DFT results

Calculations on Al2Hf2O7 (C2/m) with DFT-PBEsol yield a lowest optical phonon at the zone centre (negative if imaginary) of -107.9 cm⁻¹, a mean electronic relative permittivity of 3.920 and a long-wavelength refractive index (mean over directions) of 1.980.
Calculations on RbLiSO4 (F-43m) with DFT-PBEsol yield a lowest optical phonon at the zone centre (negative if imaginary) of -88.92 cm⁻¹.
With r²SCAN+rVV10, we obtain for PtSBr2 (P21/m) (+2% biaxial strain in the (100) plane, other dimensions held) a lowest optical phonon at the zone centre (negative if imaginary) of 34.09 cm⁻¹.
Calculations on t-LaNbO4 (+1.5% [001] uniaxial strain) with DFT-PBEsol yield a lowest optical phonon at the zone centre (negative if imaginary) of 75.72 cm⁻¹, a mean electronic relative permittivity of 4.733, a long-wavelength refractive index (mean over directions) of 2.176 and a birefringence (extraordinary less ordinary index) of -0.046. Measurements on unstrained LaNbO4 (C2/c) find a refractive index of 2.2 (at 589 nm, greatest principal value).